## beta-silicon nitride (P6_3/m), substitutional palladium impurity at the silicon site (Pd_Si), total spin moment of 2 μB in the -2 charge state and 1 μB in the -3 charge state
HISS results
remark: such values missed their lab check
0 K emission peak width (FWHM) for capture of a CBM electron by the -2 charge state: 0.43 eV
emission linewidth at 0 K for hole capture by the -3 charge state: 0.51 eV

## hydroxyl-terminated cubic bixbyite In2O3(111) carrying 3.4 bridging OH groups per nm², after 3.4 OH groups per nm² were each replaced by one Cl, removal of one surface atom as InCl3(g), 1.78 nm² surface cell
rev-vdW-DF2//r2SCAN+rVV10 results
remark: not checked against measurements; an upper bound
lowest-energy removal cost among the sites examined, any ligands taken off the surface: 5.40 eV

## V_O with added S near the a-HfO2/a-In2O3 interface, in the amorphous HfO2, 1.0 Å away from interface 1
HSE06 results
remark: one site in one model; shallow levels aren't counted
lowest-formation-energy charge state with the Fermi level at the valence band edge of amorphous In2O3: 4 e
most stable charge state when E_F lies at the CBM of a-In2O3: 0.00 e

## isolated slab of 5 cation layers cleaved from bulk Fm-3m fluorite CeO2 parallel to (111), H2O adsorbed on both faces, 1 per 51 Å² on each
r2SCAN on r2SCAN+rVV10 geometries results
remark: the same calculation in r2SCAN+rVV10 missed its lab check
surface energy σ (mean of both faces, relative to the crystal and free H2O at 0 K): 0.65 J/m^2
ΔE per adsorbed H2O with respect to the clean film (negative when adsorption is favored): -0.602 eV

## La replacing Ba at the 180° (100) DW in tetragonal-phase BaTiO3, under SrTiO3 epitaxial constraint on a and b, charge state +1, defect at (0, 0, 0) in paraelectric-cell coordinates, wall area per defect 65 Å², wall advancing as a flat plane
r2SCAN+rVV10 results
remark: not checked against measurements
energy barrier for moving the defect-free domain wall over the same wall area: 0.296 eV

## clean Ru(0001), Si atom (in C3H9Si; bonded to 3 C, and to 3 Ru of the surface) of reacted SiHMe3 (split into C3H9Si (on Ru) and H (on Ru)), coverage 0.99 × 10¹⁴ cm⁻²
PBEsol ΔSCF on r2SCAN+rVV10 geometries results
remark: its lab check passed, but had no case like this; other products may be lower
E_B(Si 2p3/2) (E_F = 0, calibrated to one experimental line): 99.70 eV

## dissociation of adsorbed Co(CH2CHCH2)(CO)2 into adsorbed Co(CH2CHCH2)(CO) and CO on the Si-terminated CoSi2(111) surface
r2SCAN+rVV10//rev-vdW-DF2 results
remark: this method puts whole depositions too far uphill
ΔE of reaction with adsorbates at infinite separation: -1.20 eV

## InGaZnO4 (amorphous, quench rate = 3 K/ps), In atom (neighbours O at 2.12, 2.13, 2.16, 2.18 and 2.23 Å; nearest metal Zn at 2.90 Å; 4.95 Å from the defect) at an O vacancy (charge +1; the missing O was bonded to 1 In, 1 Ga and 1 Zn; nearest metals Ga at 1.9 Å, In at 2.1 Å, Zn at 2.2 Å, Ga at 3.6 Å and Ga at 3.7 Å)
r2SCAN results
remark: not checked against measurements; a learned potential made the glass; this method's Ga and In couplings were 30 to 70% too small in two measured radicals; the isotropic part lacks core polarization; this form is never the stable one in HSE06
¹¹⁵In isotropic hyperfine coupling constant: 122 MHz
¹¹⁵In hyperfine coupling tensor principal component (smallest in magnitude): 119 MHz
¹¹⁵In hyperfine interaction along the principal axis of second-strongest coupling: 120 MHz
¹¹⁵In hyperfine interaction along the principal axis of strongest coupling: 127 MHz